1. gas-phase dissociative ionization e⁻ + Te(NH2)(OtBu) → Te(OtBu) + NH2⁺ + 2 e⁻: B2GP-PLYP-D3(BJ)//ωB97X-D3(BJ) (remark: not checked against measurements) thermochemical threshold energy at 0 K 13.43 eV
2. the gas-phase dissociative ionization e⁻ + ZnH(NMe2) → ZnH + NMe2⁺ (rearranged) + 2 e⁻: CCSD(T)//ωB97X-D3(BJ) (remark: not checked against measurements) thermochemical threshold energy at 0 K 8.94 eV
3. gas-phase dissociative ionization e⁻ + LaCl2(NEt2) → LaCl(NEt2) + Cl⁺ + 2 e⁻: B2GP-PLYP-D3(BJ)//ωB97X-D3(BJ) (remark: not checked against measurements) thermochemical threshold energy at 0 K 18.22 eV
4. gas-phase dissociative ionization e⁻ + Cu(acac)(NMe3) → Cu(acac) + NMe3⁺ + 2 e⁻, acac: acetylacetonato: PBE0-D3(BJ)//ωB97X-D3(BJ) (remark: not checked against measurements) thermochemical threshold energy at 0 K 8.83 eV